Calculated properties

[DFT (r2SCAN)] SrSn4As5 (R-3m): density = 6.24 g/cm³, cohesive energy = 3.22 eV/atom, states at Fermi level = 0.26 per eV per atom
[DFT-PBE] tetragonal LiZr2In3 (No. 123): density = 7.06 g/cm³, energy above competing phases = -3 meV/atom, cohesive energy = 3.81 eV/atom, states at Fermi level = 0.51 per eV per atom
[DFT (r2SCAN)] RbTlBi2S4 (R-3m): density = 6.18 g/cm³, energy above competing phases = 0 meV/atom, cohesive energy = 3.10 eV/atom
[DFT (r2SCAN)] tetragonal BaRhCd2F (No. 139): density = 6.78 g/cm³, energy above competing phases = 141 meV/atom, cohesive energy = 3.42 eV/atom, states at Fermi level = 0.46 per eV per atom